First-principles data

[DD-RSH-CAM] h-BN, Au(B): shortest Au–N separation, defect charge -2 = 2.14 Å, distance of the Au atom from the lattice site, charge -2 = 1.24 Å
[DD-RSH-CAM] wurtzite GaN (space group P6_3mc), Au(Ga): shortest Au–N separation, defect charge -2 = 2.16 Å, distance of the Au atom from the lattice site, charge -2 = 0.35 Å
[HSE] β-Si3N4, Au(Si): shortest Au–N separation, defect charge +1 = 1.93 Å, distance of the Au atom from the lattice site, charge +1 = 0.35 Å, shortest Au–N separation, defect charge 0 = 1.94 Å, distance of the Au atom from the lattice site, charge 0 = 0.37 Å, shortest Au–N separation, defect charge -1 = 1.96 Å, distance of the Au atom from the lattice site, charge -1 = 0.37 Å